DFT results

- GaSrGeH (P3m1): r2SCAN meta-GGA formation energy -0.59 eV atom⁻¹
- Hf3NbN5 (Cm): r2SCAN meta-GGA formation energy -1.68 eV atom⁻¹
- TiBaRa2O5 (Fmmm): r2SCAN meta-GGA formation energy -3.10 eV atom⁻¹
- Ce2Ac2O7 (Fd-3m): r2SCAN meta-GGA formation energy -3.69 eV atom⁻¹